| Compound | Space group | Method | Result |
|---|---|---|---|
| Cd3PbSe4 | R3m, rhombohedral | optB88-vdW | ΔE_f -0.55 eV/atom |
| ReWS2Se2 | P-6m2, hexagonal | LDA | cell volume per atom 18.3 Å3/atom |